Relaxed structures from a DFT study of an O vacancy near the interface of orthorhombic Hf0.5Zr0.5O2(100) on amorphous Al2O3

They can include metastable forms and reference structures, such as a clean host or a free molecule. Learned potentials proposed many of the starting structures, and made any amorphous part.

A periodic cell (Al54Hf25O180Zr25, charge -2), relaxed in HSE06:
284
Lattice="11.3069 0 0 0.0483 11.343 0 0 0 24.4208" pbc="T T T"
O 7.096 3.838 0.024
O 3.36 8.212 0.038
O 8.575 6.138 0.11
O 4.567 10.724 0.05
O 6.364 1.344 0.234
O 1.38 3.437 0.183
O 4.67 4.36 0.295
O 7.909 9.057 0.374
O 10.209 10.22 0.417
O 1.977 11.034 0.404
O 9.004 2.17 0.46
O 11.079 6.508 0.513
Zr 6.539 10.595 0.927
Zr 4.261 6.541 1.016
Zr 1.938 1.693 1.129
Zr 8.832 4.306 1.134
Zr 11.136 8.35 1.273
Hf 1.11 5.134 1.394
Hf 7.502 7.361 1.375
Hf 5.603 2.884 1.481
Hf 3.405 9.704 1.457
Hf 9.914 0.681 1.592
O 3.792 1.795 1.821
O 5.993 6.14 2.042
O 10.636 4.082 2.054
O 1.566 8.676 2.078
O 8.205 11.093 2.089
O 0.473 1.18 2.491
O 7.376 3.43 2.549
O 2.804 5.712 2.508
O 9.522 7.989 2.495
O 5.141 10.306 2.576
O 8.377 5.754 2.745
O 1.651 3.457 2.771
O 3.875 8.03 2.755
O 6.015 1.359 2.927
O 10.608 10.347 2.897
O 0.391 6.475 3.077
O 7.153 8.615 3.117
O 2.676 10.953 3.112
O 4.92 3.99 3.189
O 9.457 1.837 3.253
Zr 8.841 9.721 3.711
Zr 4.349 0.66 3.775
Zr 11.174 2.961 3.766
Zr 6.612 5.153 3.759
Zr 2.133 7.458 3.763
Hf 9.87 6.444 4.042
Hf 7.598 1.863 4.099
Hf 3.119 4.149 4.063
Hf 5.367 8.698 4.077
Hf 0.867 10.932 4.098
O 3.209 2.092 4.648
O 5.47 6.631 4.625
O 10.042 4.399 4.662
O 0.994 8.905 4.676
O 7.781 11.153 4.715
O 0.201 1.329 5.123
O 2.45 5.869 5.111
O 9.242 8.156 5.127
O 6.971 3.585 5.16
O 4.725 10.42 5.172
O 1.336 3.606 5.402
O 8.125 5.884 5.358
O 3.602 8.155 5.389
O 5.857 1.317 5.484
O 10.421 10.412 5.461
O 4.373 4.338 5.838
O 11.163 6.624 5.802
O 6.641 8.875 5.817
O 2.154 11.145 5.843
O 8.893 2.087 5.859
Zr 1.98 1.846 6.39
Zr 8.769 4.136 6.381
Zr 4.265 6.391 6.372
Zr 11.042 8.666 6.397
Zr 6.544 10.923 6.425
Hf 10.016 0.654 6.722
Hf 5.52 2.918 6.742
Hf 0.985 5.191 6.702
Hf 7.803 7.454 6.704
Hf 3.299 9.725 6.745
O 6.108 6.294 7.241
O 3.799 1.774 7.341
O 10.601 4.035 7.314
O 1.564 8.635 7.321
O 8.349 10.875 7.362
O 0.484 1.154 7.729
O 7.286 3.452 7.746
O 2.756 5.717 7.685
O 9.558 7.987 7.781
O 5.076 10.235 7.834
O 8.477 5.709 7.983
O 3.931 7.987 8.011
O 10.677 10.234 8.045
O 6.161 1.187 8.092
O 1.637 3.432 8.055
O 9.439 1.802 8.505
O 4.93 4.027 8.504
O 0.411 6.328 8.457
O 7.199 8.553 8.463
O 2.721 10.844 8.515
Zr 11.136 2.896 9.037
Zr 6.658 5.186 8.999
Zr 2.158 7.405 8.998
Zr 4.412 0.611 9.062
Zr 8.88 9.736 9.085
Hf 0.858 10.827 9.297
Hf 7.641 1.863 9.424
Hf 3.129 4.018 9.362
Hf 9.912 6.412 9.352
Hf 5.413 8.6 9.41
O 5.413 6.558 9.834
O 0.968 8.826 9.938
O 3.231 1.998 9.975
O 10.106 4.389 10.017
O 7.746 11.187 10.012
O 2.5 5.748 10.226
O 0.234 1.208 10.289
O 7.073 3.61 10.326
O 9.324 8.13 10.425
O 8.094 5.9 10.546
O 4.768 10.353 10.533
O 10.334 10.446 10.639
O 1.328 3.499 10.725
O 3.554 8.078 10.674
O 5.762 1.365 10.757
O 6.798 8.909 11.026
O 8.913 2.034 11.185
O 11.146 6.624 11.185
O 2.14 10.941 11.213
O 4.392 4.245 11.259
Zr 1.882 1.571 11.528
Zr 4.117 6.287 11.637
Zr 8.63 4.168 11.655
Zr 11.077 8.759 11.65
Zr 6.53 10.87 11.72
Hf 0.793 5.053 11.901
Hf 7.885 7.421 11.966
Hf 3.41 9.548 12.131
Hf 10.012 0.606 12.181
Hf 5.316 2.727 12.257
O 5.912 6.843 12.346
O 10.449 4.12 12.671
O 2.358 5.933 12.722
O 8.455 10.68 12.727
O 3.408 1.971 12.789
O 1.517 8.533 12.797
O 0.388 1.639 12.926
O 7.103 3.369 12.971
O 8.306 5.7 13.102
O 9.678 8.075 13.119
O 11.133 10.348 13.109
O 6.114 0.908 13.247
O 5.208 9.8 13.206
O 3.826 7.701 13.443
O 7.387 8.257 13.829
O 9.43 1.945 13.913
Al 10.965 2.964 13.945
O 1.365 3.881 13.89
Al 5.638 7.777 13.911
O 2.874 10.424 13.926
Al 2.117 7.151 14.051
Al 8.669 9.496 14.09
Al 2.872 2.902 14.204
O 4.408 3.771 14.184
Al 1.203 9.894 14.197
Al 7.91 2.683 14.365
O 0.303 6.355 14.466
Al 10.16 7.333 14.735
Al 7.687 5.695 14.762
O 5.93 6.048 14.784
Al 6.383 0.307 14.875
Al 4.209 9.916 15.037
Al 4.479 5.154 15.239
O 1.578 8.406 15.291
O 7.762 10.524 15.274
O 8.128 4.092 15.41
Al 0.959 4.948 15.402
O 2.757 5.798 15.353
O 10.029 9.036 15.378
O 6.994 1.787 15.524
O 2.269 2.115 15.55
O 5.273 8.495 15.513
O 10.824 3.816 15.586
O 0.762 10.954 15.63
O 8.903 6.588 15.72
O 5.048 11.293 15.838
Al 1.599 0.903 16.504
O 3.232 9.896 16.553
Al 10.989 9.948 16.573
Al 9.393 3.881 16.666
O 4.433 4.894 16.993
Al 6.107 8.111 17.033
Al 2.175 8.622 16.962
Al 8.179 10.264 16.972
Al 7.305 1.958 17.233
O 1.147 5.221 17.215
O 9.058 2.249 17.331
O 7.831 8.593 17.343
O 6.642 6.413 17.396
O 9.781 10.853 17.425
Al 2.897 5.653 17.498
Al 4.308 10.965 17.53
O 0.401 1.368 17.739
Al 8.527 6.811 17.708
O 7.242 0.243 17.757
O 2.755 0.638 17.825
O 3.051 7.371 17.78
O 0.679 9.159 17.801
O 6.429 3.223 17.904
Al 5.922 4.865 17.991
O 9.073 5.009 17.955
O 5.327 9.378 17.974
O 10.302 7.154 18.196
Al 10.06 1.097 18.324
Al 0.156 5.841 18.566
O 5.013 0.26 19.049
Al 1.591 1.117 19.131
O 3.071 5.345 19.303
Al 11.253 8.315 19.272
Al 6.851 0.048 19.475
O 1.147 7.003 19.466
O 8.026 6.647 19.622
O 1.656 2.868 19.717
Al 4.975 9.142 19.664
O 10.201 2.136 19.808
O 10.843 4.754 19.802
O 5.916 4.933 19.752
Al 2.997 7.23 19.778
O 8.844 0.169 19.914
O 4.934 7.406 19.881
O 3.182 9.204 19.853
O 0.469 11.196 19.893
Al 9.019 5.084 19.959
O 9.701 8.865 20.131
O 6.836 1.575 20.316
O 4.417 2.826 20.334
Al 3.03 3.896 20.257
Al 0.082 3.223 20.427
O 8.113 3.652 20.366
O 6.405 9.966 20.412
O 2.672 0.564 20.456
Al 4.346 1.069 20.459
Al 6.275 3.313 20.497
Al 6.27 6.471 20.584
Al 8.608 1.936 20.658
Al 1.977 10.27 20.686
Al 10.261 10.534 20.656
O 0.682 9.002 20.913
Al 8.761 7.588 21.121
O 9.267 5.923 21.599
O 2.84 7.238 21.738
O 7.132 7.704 21.725
O 2.44 4.357 21.915
O 4.835 0.278 21.979
O 0.227 2.792 22.131
Al 6.06 10.281 22.12
O 5.65 5.828 22.208
O 6.224 3.142 22.316
O 8.799 1.958 22.419
Al 0.088 8.189 22.361
O 2.588 10.181 22.398
O 10.37 10.665 22.412
O 0.33 6.439 22.453
O 5.06 8.853 22.473
Al 2.015 5.968 22.643
O 9.618 8.193 22.713
Al 3.345 8.602 22.77
Al 1.787 3.047 22.94
Al 6.023 7.391 23.119
O 7.465 10.652 23.066
Al 3.512 0.131 23.227
Al 9.991 5.943 23.291
O 2.766 1.698 23.39
Al 10.223 2.466 23.427
Al 5.801 4.514 23.362
Al 7.394 2.271 23.522
Al 9.001 9.762 23.484
O 10.023 4.214 23.783
O 0.702 8.934 23.795
Al 0.371 10.741 23.819
O 11.239 1.156 24.257
O 2.381 5.845 24.337

A periodic cell (Al108Hf50O361Zr50, charge +2), relaxed in HSE06:
569
Lattice="11.3553 11.343 0 -11.2586 11.343 0 0 0 24.4208" pbc="T T T"
O 7.143 15.282 0.046
O 3.738 8.086 0.095
O -7.684 8.172 0.12
O -3.829 8.735 0.134
O 4.478 10.737 0.086
O -6.829 10.773 0.088
O -5.049 12.891 0.105
O 6.277 12.884 0.091
O -6.479 15.986 0.136
O -2.71 17.541 0.134
O 1.364 3.383 0.158
O -2.713 6.112 0.156
O 1.423 14.741 0.171
O 4.746 15.83 0.237
O 6.784 8.491 0.297
O 10.065 10.058 0.322
O -1.227 10.067 0.387
O -2.311 13.513 0.44
O -0.21 6.449 0.513
O -9.498 10.987 0.525
O 1.823 10.979 0.51
O 9.045 13.526 0.508
O -0.166 17.816 0.52
Zr -4.877 11.042 0.924
Zr 6.399 11.046 0.984
Zr -2.465 4.25 1.142
Zr -9.352 12.988 1.135
Zr 1.954 12.981 1.128
Zr -2.417 15.626 1.12
Zr 4.193 17.719 1.063
Zr 4.042 6.346 1.156
Zr -0.214 8.302 1.23
Zr -0.121 19.683 1.215
Hf 1.008 5.049 1.408
Hf -5.703 14.354 1.447
Hf 1.113 16.41 1.427
Hf -3.766 7.222 1.506
Hf -8.042 9.728 1.462
Hf 3.253 9.708 1.465
Hf -1.386 11.96 1.545
Hf 9.913 11.958 1.546
Hf 5.587 14.355 1.457
Hf -3.574 18.664 1.617
O -7.481 13.231 1.773
O 3.824 13.154 1.799
O 6.003 6.244 1.939
O 8.167 10.888 1.946
O 1.554 8.576 2.039
O -3.153 10.981 1.961
O -0.692 4.036 2.082
O -0.645 15.384 2.05
O 1.601 19.949 2.071
O -5.388 6.201 2.245
O -1.871 7.934 2.413
O 0.411 1.155 2.483
O 2.731 5.66 2.511
O -6.208 10.223 2.458
O 5.081 10.193 2.481
O 0.467 12.487 2.49
O -3.965 14.779 2.509
O 2.845 16.991 2.528
O -1.754 19.305 2.452
O 7.348 14.748 2.558
O -7.45 8.013 2.742
O 3.846 7.983 2.745
O 6.104 12.535 2.706
O -5.226 12.607 2.713
O 1.604 3.415 2.789
O -2.953 5.673 2.79
O 1.657 14.763 2.784
O -2.878 17.019 2.803
O -0.67 21.637 2.838
O -0.752 10.3 2.867
O 0.353 6.434 3.08
O -4.204 8.562 3.103
O 2.652 10.923 3.102
O -8.649 10.977 3.096
O -6.404 15.422 3.097
O 0.437 17.744 3.097
O 7.149 8.563 3.205
O -1.867 13.137 3.186
O 9.433 13.086 3.212
O 4.927 15.286 3.199
Zr -2.506 9.659 3.715
Zr -6.902 11.969 3.738
Zr 4.385 11.979 3.733
Zr -0.175 2.885 3.787
Zr 2.079 7.443 3.806
Zr 8.853 9.698 3.772
Zr -0.116 14.242 3.773
Zr -4.669 16.479 3.805
Zr 2.169 18.771 3.8
Zr -4.725 5.128 3.861
Hf 3.067 4.078 4.112
Hf -1.437 6.372 4.079
Hf -5.969 8.644 4.096
Hf 5.329 8.666 4.099
Hf -10.486 10.904 4.093
Hf 0.801 10.914 4.104
Hf -3.69 13.183 4.074
Hf 7.599 13.191 4.088
Hf 3.123 15.432 4.115
Hf -1.348 17.71 4.113
O 5.442 6.599 4.597
O 0.953 8.88 4.641
O -3.568 11.131 4.625
O 7.733 11.128 4.643
O -8.037 13.385 4.615
O 3.231 13.367 4.617
O 1.008 20.214 4.648
O -1.284 4.347 4.668
O -5.847 6.62 4.711
O -1.227 15.694 4.668
O 0.163 1.282 5.119
O 2.418 5.824 5.098
O -2.083 8.11 5.087
O -6.603 10.396 5.11
O 4.69 10.401 5.124
O 0.192 12.641 5.119
O -4.325 14.91 5.117
O 2.471 17.175 5.127
O -2.024 19.452 5.111
O 6.99 14.884 5.183
O 1.331 3.544 5.411
O -3.204 5.835 5.378
O -7.739 8.127 5.387
O 3.575 8.121 5.384
O -0.92 10.378 5.443
O 10.374 10.377 5.42
O -5.429 12.647 5.382
O 5.859 12.644 5.378
O 1.376 14.894 5.412
O -3.155 17.184 5.37
O -0.157 6.591 5.794
O -4.665 8.871 5.798
O 6.602 8.855 5.825
O -9.19 11.104 5.815
O 2.099 11.102 5.822
O -2.419 13.39 5.813
O 8.908 13.387 5.817
O -6.894 15.648 5.799
O 4.406 15.648 5.829
O -0.109 17.928 5.815
Zr -2.559 4.092 6.418
Zr 4.232 6.362 6.392
Zr -0.3 8.641 6.413
Zr -4.789 10.904 6.401
Zr 6.505 10.904 6.408
Zr -9.302 13.131 6.414
Zr 2.002 13.134 6.413
Zr -2.512 15.441 6.409
Zr 4.283 17.709 6.417
Zr -0.241 19.985 6.417
Hf 0.961 5.149 6.724
Hf -3.54 7.425 6.719
Hf -8.042 9.7 6.749
Hf -1.282 11.97 6.728
Hf 10.027 11.969 6.73
Hf -5.768 14.224 6.741
Hf 1.021 16.485 6.737
Hf -3.487 18.772 6.72
Hf 3.26 9.704 6.753
Hf 5.543 14.223 6.753
O 6.075 6.271 7.223
O -0.723 4 7.304
O -5.223 6.274 7.258
O 1.535 8.606 7.296
O -2.991 10.843 7.317
O 8.316 10.834 7.314
O -7.473 13.081 7.3
O 3.828 13.077 7.307
O -0.684 15.347 7.304
O 1.589 19.948 7.303
O 0.462 1.124 7.722
O 2.741 5.684 7.679
O 0.503 12.466 7.724
O -4.002 14.771 7.727
O 2.787 17.016 7.709
O -1.775 7.96 7.759
O -6.252 10.216 7.79
O 5.05 10.216 7.804
O 7.314 14.761 7.753
O -1.721 19.304 7.768
O -2.851 5.68 7.987
O -7.405 7.964 8.006
O 3.9 7.967 8.005
O -0.664 10.215 8.039
O -5.118 12.509 8.048
O 6.19 12.502 8.044
O -2.813 17.029 7.986
O -0.608 21.559 8.026
O 1.615 3.404 8.06
O 1.657 14.745 8.063
O 0.393 6.304 8.443
O -4.129 8.531 8.448
O 7.179 8.523 8.456
O -8.61 10.83 8.489
O 2.694 10.826 8.495
O -1.852 13.13 8.476
O 9.462 13.122 8.475
O -6.355 15.343 8.472
O 4.956 15.335 8.488
O 0.44 17.646 8.452
Zr -4.669 5.161 9.016
Zr 2.133 7.386 9.009
Zr -4.627 16.506 9.007
Zr 2.18 18.726 9.016
Zr -0.189 2.871 9.054
Zr -2.455 9.715 9.093
Zr 8.853 9.715 9.088
Zr -6.861 11.925 9.058
Zr 4.442 11.929 9.062
Zr -0.146 14.213 9.055
Hf -10.471 10.818 9.3
Hf 0.832 10.816 9.303
Hf 3.113 3.999 9.376
Hf -1.409 6.392 9.358
Hf -5.909 8.574 9.412
Hf 5.394 8.58 9.412
Hf -3.642 13.189 9.425
Hf 7.665 13.193 9.425
Hf 3.159 15.344 9.38
Hf -1.365 17.735 9.36
O -5.914 6.538 9.831
O 5.397 6.541 9.825
O 0.954 8.813 9.923
O -8.044 13.314 9.948
O 1 20.159 9.921
O -1.216 4.373 10
O -3.578 11.175 9.983
O 7.727 11.172 9.982
O 3.256 13.313 9.956
O -1.174 15.714 10.002
O 2.474 5.738 10.231
O 2.516 17.079 10.241
O 0.218 1.2 10.29
O 0.258 12.542 10.292
O -4.213 14.938 10.327
O 7.103 14.94 10.332
O -1.99 8.12 10.415
O -1.947 19.464 10.417
O -3.224 5.889 10.545
O -6.551 10.335 10.504
O 4.753 10.34 10.516
O -3.181 17.23 10.548
O -0.982 10.436 10.639
O 10.322 10.44 10.629
O 1.325 3.485 10.729
O -7.767 8.06 10.664
O 3.546 8.063 10.672
O -5.507 12.691 10.736
O 5.801 12.697 10.729
O 1.364 14.827 10.731
O -4.508 8.904 11.004
O 6.792 8.902 11.01
O -0.164 6.618 11.173
O -9.184 10.931 11.187
O 2.119 10.927 11.201
O -2.36 13.368 11.168
O 8.955 13.369 11.159
O -6.876 15.582 11.227
O 4.423 15.577 11.232
O -0.125 17.959 11.178
Zr -9.381 12.905 11.537
Zr 1.915 12.902 11.54
Zr 4.112 6.28 11.643
Zr 4.156 17.62 11.64
Zr -0.19 20.103 11.647
Zr -2.68 4.16 11.656
Zr -0.232 8.758 11.655
Zr -4.786 10.863 11.717
Zr 6.519 10.863 11.71
Zr -2.631 15.503 11.658
Hf 0.804 5.058 11.896
Hf 0.844 16.397 11.903
Hf -3.424 7.419 11.961
Hf -3.379 18.762 11.964
Hf -7.914 9.54 12.111
Hf 3.398 9.54 12.129
Hf -1.256 11.951 12.186
Hf 10.056 11.959 12.182
Hf -5.93 14.079 12.239
Hf 5.358 14.068 12.247
O -5.399 6.849 12.335
O 5.91 6.843 12.348
O -0.852 4.134 12.656
O 2.365 5.927 12.736
O -2.861 10.674 12.705
O 8.443 10.69 12.717
O -0.812 15.466 12.664
O 2.408 17.265 12.736
O 1.515 8.539 12.798
O -7.842 13.333 12.766
O 3.446 13.319 12.78
O 1.558 19.881 12.784
O 0.384 1.65 12.928
O 0.42 12.987 12.933
O -4.157 14.738 12.975
O 7.143 14.718 12.958
O -2.995 5.706 13.094
O -1.622 8.081 13.124
O -0.183 10.352 13.12
O -2.933 17.054 13.101
O -1.576 19.438 13.123
O -0.133 21.701 13.107
O -6.103 9.799 13.171
O 5.214 9.785 13.191
O 6.14 12.249 13.227
O -5.127 12.266 13.238
O -7.49 7.707 13.43
O 3.823 7.705 13.444
O -3.912 8.253 13.834
O 7.398 8.258 13.835
O -1.885 1.982 13.905
Al -0.346 2.991 13.945
O 1.366 3.877 13.92
Al -5.677 7.801 13.886
Al 5.635 7.811 13.899
O -8.433 10.442 13.896
O 2.881 10.434 13.92
O -1.85 13.319 13.926
O 1.401 15.216 13.924
Al -0.308 14.323 13.957
Al 2.16 18.504 14.045
Al 2.12 7.161 14.056
Al -2.627 9.506 14.079
Al 8.673 9.515 14.084
O 4.449 15.138 14.146
O -6.836 15.152 14.145
Al 2.895 2.919 14.193
Al 1.208 9.91 14.205
Al 2.922 14.244 14.208
Al 1.253 21.259 14.189
Al -3.359 14.075 14.385
Al 7.955 14.068 14.363
O 0.325 6.375 14.471
O 0.359 17.713 14.46
Al -3.631 5.75 14.739
Al -1.122 7.353 14.736
Al -3.571 17.082 14.741
Al -1.069 18.712 14.722
O -5.384 6.084 14.786
O 5.943 6.089 14.807
Al -4.852 11.695 14.873
Al 6.44 11.668 14.856
Al -7.087 9.945 14.998
Al 4.216 9.936 15.034
Al 4.496 5.174 15.223
Al 4.52 16.517 15.203
O 1.597 8.419 15.3
O -3.516 10.568 15.255
O 7.784 10.557 15.275
O 1.623 19.767 15.281
O -3.235 4.146 15.409
Al 0.968 4.965 15.411
O 2.774 5.806 15.38
O -1.268 9.048 15.398
O -3.175 15.489 15.445
Al 1.002 16.308 15.408
O 2.801 17.159 15.365
O -1.223 20.404 15.399
O -6.029 8.527 15.481
O 5.287 8.523 15.51
O -4.297 13.194 15.549
O 7.038 13.153 15.505
O -0.51 3.885 15.584
O -10.522 10.979 15.634
O -8.883 13.448 15.555
O 2.378 13.447 15.574
O -0.467 15.214 15.602
O -2.377 6.59 15.73
O 0.79 10.963 15.65
O -2.325 17.95 15.722
O -6.242 11.311 15.811
O 5.071 11.303 15.838
O -8.069 9.923 16.518
Al -9.57 12.239 16.494
Al 1.706 12.238 16.529
Al -1.952 4.015 16.639
O 3.252 9.911 16.559
Al -0.283 9.951 16.59
Al -0.239 21.315 16.579
Al -1.892 15.321 16.682
Al -3.085 10.301 16.942
Al 2.25 19.976 16.939
O 4.481 4.899 16.983
Al -5.178 8.14 16.982
Al 6.134 8.149 17.018
Al 2.211 8.622 16.966
Al 8.221 10.314 16.967
O 4.494 16.238 16.957
O -2.23 2.347 17.247
O 1.17 5.222 17.231
Al 7.374 13.334 17.199
O 1.199 16.583 17.228
O -3.445 8.626 17.314
O 7.877 8.631 17.327
Al -3.953 13.35 17.25
O -2.199 13.672 17.326
O -4.656 6.457 17.42
O -1.488 10.894 17.427
O 9.828 10.924 17.444
Al 2.928 5.651 17.483
Al -6.962 10.971 17.489
Al 4.341 10.977 17.525
Al 2.962 17.003 17.471
O -4.584 17.81 17.462
Al -2.68 18.221 17.592
O 0.501 1.416 17.723
Al -2.753 6.877 17.668
O -3.963 11.628 17.74
O 3.09 7.369 17.802
O 0.712 9.146 17.819
O 7.366 11.643 17.782
O 0.513 12.708 17.771
O 3.121 18.723 17.774
O 0.75 20.496 17.799
O -5.961 9.394 17.918
O -8.454 11.966 17.851
O 2.842 11.97 17.873
O 6.492 14.559 17.928
Al 5.99 16.202 17.91
O -2.345 5.075 17.991
O 5.358 9.388 17.978
Al -5.313 16.24 17.989
O -2.298 16.434 18
Al -1.165 1.246 18.133
O -4.816 14.569 18.072
Al -1.156 12.514 18.233
O -0.984 7.129 18.27
O -0.959 18.488 18.285
Al 0.211 5.831 18.603
Al 0.254 17.195 18.606
O -6.197 11.579 19.017
O 5.109 11.602 19.041
Al -9.605 12.426 19.155
Al 1.691 12.426 19.188
O 3.108 5.326 19.309
Al 0.036 8.313 19.311
O 3.142 16.693 19.299
Al 0.08 19.681 19.302
Al -4.342 11.392 19.448
O 1.203 6.975 19.506
Al 6.942 11.43 19.494
O 1.246 18.346 19.498
Al -6.309 9.219 19.604
O -1.14 2.057 19.749
O -3.343 6.808 19.729
Al 5.005 9.201 19.666
O 5.904 16.288 19.676
Al 3.096 18.59 19.745
O 1.656 2.827 19.756
O -0.479 4.7 19.765
Al 3.038 7.228 19.776
O -8.088 9.201 19.831
O -1.043 13.444 19.784
O 1.72 14.188 19.759
O -0.428 16.082 19.786
O -5.412 16.298 19.779
O -6.335 7.479 19.878
O 3.221 9.186 19.867
O -10.765 11.176 19.927
O -3.358 18.128 19.887
Al -2.285 5.127 19.952
O 4.98 7.462 19.963
O 0.543 11.17 19.991
O -2.442 11.49 19.976
Al -2.24 16.481 19.978
O 8.766 11.475 20.113
O -1.44 20.247 20.148
Al 3.044 3.855 20.242
O -1.478 8.882 20.15
Al 3.097 15.229 20.243
O -3.189 3.676 20.322
O -4.411 12.912 20.321
O -6.815 14.143 20.278
O 4.488 14.177 20.32
Al -4.963 14.638 20.329
O -3.126 15.018 20.307
Al 0.049 3.164 20.396
Al -5.016 6.463 20.35
O -4.869 9.976 20.354
O 6.427 10.007 20.416
Al -6.824 12.393 20.431
O 6.826 12.961 20.386
Al 0.127 14.55 20.417
Al 6.255 6.445 20.518
O -8.506 11.886 20.509
O 2.809 11.884 20.53
Al 4.485 12.427 20.454
Al 6.313 14.718 20.454
Al 10.266 10.611 20.601
Al -2.638 13.29 20.621
Al 8.623 13.286 20.647
Al -9.247 10.24 20.73
Al 2.048 10.233 20.749
Al -1.038 10.567 20.664
O 0.816 8.928 20.979
O 0.869 20.297 20.96
Al -2.416 7.687 21.143
Al -2.331 19.021 21.169
O -1.999 5.986 21.564
O -1.943 17.317 21.617
O 3.001 7.151 21.822
O 3.057 18.533 21.825
O 2.508 4.266 21.945
O 2.578 15.643 21.947
O -6.258 11.624 21.953
O 5.03 11.675 22.008
O 0.174 2.74 22.113
O -4.908 6.264 22.089
O 7.77 8.644 22.141
O -3.563 8.703 22.064
Al -4.982 10.288 22.096
Al 6.264 10.357 22.142
O 0.27 14.133 22.134
O -4.992 14.675 22.199
O 6.253 14.874 22.277
O 6.194 6.262 22.406
Al 0.263 8.096 22.415
O -8.534 10.101 22.416
O 2.757 10.091 22.435
O -1.008 10.548 22.419
O 10.359 10.642 22.361
O -2.457 13.36 22.378
O 8.75 13.382 22.425
Al 0.385 19.44 22.396
O 0.45 6.335 22.456
O 5.241 8.906 22.465
O 0.521 17.684 22.462
O -6.015 8.899 22.563
Al 2.106 5.872 22.657
Al 2.185 17.24 22.661
Al 3.551 8.536 22.797
Al -7.717 8.561 22.813
Al 1.752 2.953 22.904
O -1.447 7.976 22.916
Al 1.846 14.336 22.924
O -1.338 19.387 22.851
Al -4.73 7.783 23.123
Al 6.523 7.885 23.114
Al -7.616 11.482 23.097
Al 3.651 11.476 23.131
Al 9.021 9.707 23.216
Al -1.271 5.997 23.288
Al -5.244 16.023 23.27
Al -1.192 17.355 23.305
Al -1.149 2.464 23.433
Al -2.455 9.581 23.402
O 7.461 10.726 23.439
O -3.865 10.893 23.362
O -8.542 12.935 23.386
O 2.768 12.949 23.41
Al -3.871 13.691 23.423
Al -1.051 13.822 23.418
Al 7.291 13.841 23.372
Al 6.092 16.328 23.41
O -1.289 4.223 23.784
O 0.82 8.916 23.841
Al 0.248 10.663 23.825
O -1.251 15.585 23.79
O 0.883 20.284 23.828
Al 0.351 22.037 23.82
O -0.169 1.087 24.236
O -0.116 12.434 24.243
O -5.386 6.684 24.347
O 2.392 5.805 24.392
O -4.134 15.234 24.399
O 2.456 17.175 24.393
